First-principles data

According to rev-vdW-DF2, HfCp(NMe2)3 adsorbed on bare Ru(0001) (coverage 0.99 per nm², intact) has a shortest bond length between an N atom of the adsorbate and an Ru atom of the surface of 2.21 Å.